Computed values

Task: estimate the r²SCAN result for YCrMnSi2 (I-4m2).
Answer: L* 75, colour parameter a* 1, yellowness (b*) -1 and chroma in the CIE L*a*b* colour space 1

Task: estimate the r²SCAN result for MgNbCo2 (P4/mmm).
Answer: L* 77, colour parameter a* 4, yellowness (b*) 0.00 and chroma in the CIE L*a*b* colour space 4

Task: estimate the r²SCAN result for V (Fd-3m).
Answer: L* 86, colour parameter a* -2, yellowness (b*) 12 and chroma in the CIE L*a*b* colour space 12

Q: What does r²SCAN give for CuZn4 (I4/m)?
A: The L* is 91, the colour parameter a* is -1, the yellowness (b*) is 0.00 and the chroma in the CIE L*a*b* colour space is 1.

Q: What does r²SCAN give for ordered LiMg0.5Hg1.5 (P4/mmm)?
A: The L* is 92, the colour parameter a* is 0.00, the yellowness (b*) is -2 and the chroma in the CIE L*a*b* colour space is 2.

Task: estimate the r²SCAN result for UAl (Pmma).
Answer: L* 84, colour parameter a* 0.00, yellowness (b*) -1 and chroma in the CIE L*a*b* colour space 1

Q: What does r²SCAN give for Mn2Co2Ni2InGa (P-4m2)?
A: The L* is 78, the colour parameter a* is -1, the yellowness (b*) is 12 and the chroma in the CIE L*a*b* colour space is 12.

Q: What does r²SCAN give for Ta2CrB2 (P4/mbm)?
A: The L* is 77, the colour parameter a* is -1, the yellowness (b*) is 2 and the chroma in the CIE L*a*b* colour space is 2.

Q: What does r²SCAN give for W4Mo5Cr (P4/mmm)?
A: The L* is 81, the colour parameter a* is 1, the yellowness (b*) is 0.00 and the chroma in the CIE L*a*b* colour space is 1.

Q: What does r²SCAN give for BaNi4As2 (R-3m)?
A: The L* is 74, the colour parameter a* is 5, the yellowness (b*) is 6 and the chroma in the CIE L*a*b* colour space is 8.

Q: What does r²SCAN+rVV10 give for Ge2SbTe4 (C2/m)?
A: The L* is 81, the colour parameter a* is -2, the yellowness (b*) is -2 and the chroma in the CIE L*a*b* colour space is 3.

Task: estimate the r²SCAN result for In2Ga9Sn (P4/mmm).
Answer: L* 96, colour parameter a* 0.00, yellowness (b*) 0.00 and chroma in the CIE L*a*b* colour space 0.00

Q: What does r²SCAN give for Mn3Rh (I4/mmm)?
A: The L* is 81, the colour parameter a* is 0.00, the yellowness (b*) is 3 and the chroma in the CIE L*a*b* colour space is 3.

Task: estimate the r²SCAN result for Hf2Co2In (Immm).
Answer: L* 77, colour parameter a* 1, yellowness (b*) 1 and chroma in the CIE L*a*b* colour space 2

Task: estimate the r²SCAN result for Sc4In2O (I4/mmm).
Answer: L* 73, colour parameter a* 4, yellowness (b*) 2 and chroma in the CIE L*a*b* colour space 5

Q: What does r²SCAN give for SrMg3Pt2 (C2/m)?
A: The L* is 85, the colour parameter a* is -3, the yellowness (b*) is 13 and the chroma in the CIE L*a*b* colour space is 13.

Task: estimate the r²SCAN result for Ti3NbSn2N2 (P3m1).
Answer: L* 76, colour parameter a* 2, yellowness (b*) 1 and chroma in the CIE L*a*b* colour space 2

Q: What does r²SCAN give for Ti2TaMo (Immm)?
A: The L* is 78, the colour parameter a* is 2, the yellowness (b*) is 3 and the chroma in the CIE L*a*b* colour space is 4.

Task: estimate the r²SCAN result for YbCu2 (P63/mmc).
Answer: L* 81, colour parameter a* 2, yellowness (b*) 5 and chroma in the CIE L*a*b* colour space 5

Q: What does r²SCAN give for RhAuAl2 (Cm)?
A: The L* is 75, the colour parameter a* is 1, the yellowness (b*) is 1 and the chroma in the CIE L*a*b* colour space is 2.

Q: What does r²SCAN give for CaCu (Pnma)?
A: The L* is 87, the colour parameter a* is -6, the yellowness (b*) is 14 and the chroma in the CIE L*a*b* colour space is 15.

Task: estimate the r²SCAN result for ScSn2 (Cmmm).
Answer: L* 82, colour parameter a* 0.00, yellowness (b*) 1 and chroma in the CIE L*a*b* colour space 1

Task: estimate the r²SCAN result for V2MnRu5 (I4/mmm).
Answer: L* 86, colour parameter a* 0.00, yellowness (b*) 0.00 and chroma in the CIE L*a*b* colour space 0.00

Q: What does r²SCAN give for RhIrGa4 (I41/amd)?
A: The L* is 80, the colour parameter a* is 3, the yellowness (b*) is 8 and the chroma in the CIE L*a*b* colour space is 9.